Simulation summary

Within PBEsol ΔSCF on r2SCAN+rVV10 geometries, a surface Cu atom (bonded to O, and to S of the adsorbate; 0.6 Å below the adsorbate-free surface's top heavy atom) beside intact adsorbed EtSH on Cu$_2$O(111) (clean surface) (areal coverage of 0.81 per square nanometer) (remark: its lab check passed, but had no case like this; another termination may be more stable; the surface is metastable, as it has a lower form; less sure for a transition metal in a compound) is found to have a XPS chemical shift of Cu 2p3/2 from the substrate component of 0.79 eV.